compound	symmetry	system	method	remark	density of states within about 0.2 eV of the Fermi level [states/eV per atom]
SnFeH2	No. 65	same cell size and shape as TiFeH2	DFT (PBE)	doubtful	0.347